{"formula": "melt-quenched amorphous InGaZnO4 (quench rate 270 K/ps)", "case": "In atom (bonded to 5 O and 1 H; to 5 O without the defect; 2.24 Å from the defect) at interstitial H (charge -1; as H on metal; nearest metals Ga at 1.6 Å, Ga at 2.2 Å, In at 2.2 Å, Ga at 2.8 Å and Zn at 3.0 Å)", "xc": "DFT (r2SCAN)", "remark": "such values missed their lab check, which had only other elements; a learned potential made the glass; usually not the lowest form at this charge", "quadrupole coupling constant C_Q of ¹¹⁵In [MHz]": -233, "asymmetry parameter η of the electric field gradient tensor": 0.79}